rock-salt zirconium(III) nitride / RPBE + Boltzmann transport (remark: the same calculation in r2SCAN missed its lab check; the phonons aren't converged) / ρph(295 K) 13.9 μΩ cm / ρph(373 K) 18.6 μΩ cm / ρph(673 K) 35.8 μΩ cm
perovskite SrTiO3 with 1 Ba for Sr in 4 formula units, (001) film at 0% biaxial strain, space group Pm / r2SCAN+rVV10 (remark: not checked against measurements; for one orientation of the dopants) / Sr effective coordination number 11.9 / maximum atomic displacement of Sr relative to its ideal position 0.08 Å / mean bond distance around Ti 1.952 Å / shortest Ti bond length 1.891 Å / Ti effective coordination number 5.8 / maximum atomic displacement of Ti relative to its ideal position 0.11 Å
MgO (Fm-3m), slip by 1/2[1-10] on (110), under 2% tensile biaxial strain in the plane / PBEsol on r2SCAN geometries (remark: not checked against measurements) / unstable SFE with out-of-plane relaxation only 896 mJ/m²
gas-phase reaction SiH3N(C(CH3)(NCH3))(CH3) → HMe-amd + SiH2, HMe-amd: N,N'-dimethylacetamidine / RPBE//PBE0-D3(BJ) (remark: the same calculation in ωB97M-V missed its lab check on main-group barriers; the saddle lies below the separated products) / activation enthalpy at 298 K (one step) 115.8 kJ/mol
amorphous SiO2 surface bearing 4.1 OH groups per nm², reaction [C5H9O2]* + MoO2Cl2 → Cl* + [C5H9O2]MoO2Cl at a full inhibitor layer of pivalic acid (bound by tBuCOOH + OH* → C5H9O2* + H2O; 2.8 per nm²), 1.45 nm² cell / HSE06-D3(BJ)//r2SCAN+rVV10 (remark: not checked against measurements; one patch of a glass that a learned potential made; the slab has a lower form) / transition-state energy relative to the separated reactants 1.12 eV / Ea from the adsorbed state 1.82 eV / overall energy change of reaction from isolated reactants to isolated products 1.58 eV
O_Al defect 4.4 Å beneath the Al/Ir-terminated (110) surface of IrAl, O relaxes off the site / r2SCAN+rVV10 on rescaled rev-vdW-DF2 geometries (remark: the same calculation in rev-vdW-DF2 missed its lab check on pure metals; a whole plane shifted sideways, so it may depend on the slab's size) / formation energy of substitutional O on the Al site relative to H2O(g) − H2(g) and Al(s) 6.07 eV
the reaction Al(CH3CH(CH2)CH3)2* → Al(CH3CH(CH2)CH3)* + CH3CH(CH2)CH3* on Al-terminated Al3Ta(110) / harmonic transition-state theory on optB88-vdW//rev-vdW-DF2 (remark: the same calculation in rev-vdW-DF2 missed its lab check on barriers; only an estimate, as no saddle converged) / log10(k1/s⁻¹), forward step, T = 200 °C 9.9 / log10(k1/s⁻¹), forward step, T = 300 °C 10.4 / log10(k1/s⁻¹), forward step, T = 400 °C 10.7 / lg(k_rev/s⁻¹) at 300 °C, site-normalised, unit coverages 12.2
InGaZnO4 (amorphous), In atom (with a share of the trapped electrons; neighbours O at 2.10, 2.12, 2.18 and 2.34 Å; nearest metal In at 2.93 Å; 1.58 Å from the defect) at an O vacancy holding one H (charge -1; as H on metal; the missing O was bonded to 2 In, 1 Ga and 1 Zn; nearest metals In at 1.6 Å, In at 2.0 Å, Zn at 2.2 Å, Ga at 3.3 Å and Ga at 3.4 Å) / r2SCAN (remark: such values missed their lab check, which had only other elements; a learned potential made the glass; metals trap two of the electrons, and in HSE06 such forms are almost never as stable as charge +1) / ¹¹⁵In C_Q 245 MHz / η (EFG) 0.34
polar Pca2₁ ZrO2 with cation-site fractions of 3.12% Gd and 3.12% Ta, stress-free, one quasi-random Zr30GdTaO64 cell, uniform polarization reversal with the polar and spacer layers swapping roles / PBEsol (remark: not checked against measurements; another path to the same state is lower) / energy barrier to polarisation reversal, ΔEb 100.5 meV per formula unit
SiH3Cl* → SiH3* + Cl* on the Si-terminated CoSi2(111) surface / rev-vdW-DF2 (remark: this method missed its lab check) / ETS − EIS, with the adsorbed reactant as initial state 0.76 eV / transition-state energy referenced to the vapour-phase reactant 0.46 eV
wurtzite ZnO with Ti on 2.08% of the cation sites and compensating vacancies on 2.08% of the cation sites, stress-free, one quasi-random Zn46TiO48 cell / r2SCAN (remark: not checked against measurements) / unit-cell edge length a 3.240 Å / c 5.212 Å
the reaction Ni(CO)4* → Ni(CO)3* + CO* on Al/Ni-terminated NiAl(110) precovered with 12.8 Al per nm², 0.94 nm² cell / harmonic transition-state theory on rev-vdW-DF2 (remark: this method missed its lab check on clean surfaces' barriers; the saddle has no imaginary mode on a rigid slab; the surface itself rearranges; may be too fast, as any rise to the separated fragments isn't counted) / log10 of the reactive uptake coefficient per gas-surface collision at T = 300 °C -4.6
NiH (Fm-3m), r2SCAN structure / LAK / average carrier speed at the Fermi level 4.80 ×10⁵ m/s
Hf-alloyed anatase TiO2 with 1 Hf on the Ti sublattice per 8 formula units, (001) film at 0% biaxial strain, space group P-42m, the ideal anatase cell's axes a ≤ b, single domain at 0 K and fixed strain / r2SCAN+rVV10 with PBEsol's Born charges and ε∞ (remark: this method missed its lab check) / mean zero-frequency dielectric permittivity ε(0) 55.9 / out-of-plane static dielectric constant 25.1 / zero-frequency relative permittivity along a 71.3 / static dielectric constant along b 71.3 / zero-frequency relative permittivity for E ∥ c 25.1
hexagonal LaTiGe3 (P63/mmc), r2SCAN structure / r2SCAN + Boltzmann transport with a constant relaxation time (remark: this method missed its lab check on Hall coefficients for a constant mean free path; a component's sign depends on the scattering that is assumed) / ordinary Hall coefficient R0 at 295 K in a weak field parallel to a (negative for electron-like carriers) 0.513 ×10⁻¹⁰ m³/C / 295 K low-field ordinary Hall coefficient (B along c, electrons negative, holes positive) -3.31 ×10⁻¹⁰ m³/C / ordinary ⟨RH⟩ (295 K, B → 0, orientation average) -0.761 ×10⁻¹⁰ m³/C
CHCHCCHC(a) → CCHCCHC(a) + H(a) on the Rh(111) facet / optB88-vdW//rev-vdW-DF2 (remark: not checked against measurements) / reaction energy with each species adsorbed separately 0.38 eV
the gas-phase dissociation GeCl4(NMe3)⁺ (in loosely held pieces) → GeCl4 + NMe3⁺ / ωB97M-V//ωB97X-D3(BJ) (remark: not checked against measurements) / E_diss at 0 K 0.32 eV
dipolar dissociation (DD) channel e⁻ + BClI2 → Cl⁻ + [BI2]⁺ + e⁻ (gas phase) / CCSD(T)//ωB97X-D3(BJ) (remark: not checked against measurements) / thermochemical threshold at 0 K 8.14 eV
C2H4 on N-terminated ε-TaN(10-11) / rev-vdW-DF2 / d_min(C–Ta), adsorbate C to surface Ta 2.16 Å / d(C–H) in the adsorbate 1.10 Å / C–C bond length in the adsorbate 1.50 Å
L12 NbRu3 (Pm-3m) / PBEsol (remark: not checked against measurements) / total Fermi surface area, summed over both spins 63.9 Å⁻² / average carrier speed at the Fermi level 6.31 ×10⁵ m/s / DOS at EF 1.05 states/(eV atom)
clean Ru(0001) surface, surface Ru atom (bonded to 9 Ru, and to C and W of the adsorbate; level with the adsorbate-free surface's top heavy atom; one of 2 alike) beside reacted W(CO)6 (split into C5O5W (on Ru) and CO (on Ru)), coverage 0.99 per nm² / PBEsol ΔSCF on r2SCAN+rVV10 geometries (remark: its lab check passed, but had no case like this; other products may be lower) / ruthenium 3d5/2 electron binding energy below the Fermi level after calibration against a single experimental peak 279.72 eV / Ru 3d5/2 core-level shift with respect to the substrate line -0.27 eV
aqueous [MoOCl2(OH)2(H2O)]⁻, distorted octahedral, doublet / B3LYP-D4/C-PCM with no outer waters / length of the O–H bond to the most positive H atom 0.971 Å / vibrational zero-point energy 147.3 kJ/mol / coordination number of Mo 6
amorphous In-Ga-Zn oxide (In:Ga:Zn = 1:4:1), Ga atom (bonded to 4 O at 1.84 to 1.89 Å) (the lower in coupling of 2 such), defect-free, quenched sample 2 / LAK on r2SCAN geometries (remark: such values missed their lab check; a learned potential made the glass) / ⁷¹Ga quadrupolar coupling constant C_Q -17.6 MHz
substitutional Mg at the Si site 4.9 Å below the Ni/Si-terminated NiSi(111) surface, axes b < a < c / r2SCAN+rVV10 on rescaled rev-vdW-DF2 geometries (remark: the same calculation in rev-vdW-DF2 missed its lab check on pure metals) / substitutional formation energy E_form (Mg supplied by solid magnesium, Si removed to solid silicon) 0.70 eV